Calculated properties

compound, symmetry, theory, lowest optical-branch frequency at the BZ center (negative for an imaginary mode) [cm⁻¹]
Ni₅Cu₃, Cmmm, GGA-PBEsol, 138.6
Sr₂SI₂, R-3m, rVV10, 47.17
Co₂Rh₅Pt, I4/mmm, PET-OMat-S (machine-learned potential), 75.48
Ba2Hg2AsSbF2, P4mm, PET-MAD-S 1.6 (machine-learned potential), 32.26
CaAgTeCl, R-3m, PET-MAD-S 1.6+D3(BJ) (machine-learned potential), 38.79
Ga₇As₄Sb₃, R3, GGA-PBEsol, 64.37
BeCd₆Te₇, R3, GGA-PBEsol, 38.68
SrCu₃O₄, P4/mmm, MACE-MPA-0 (machine-learned potential), 86.43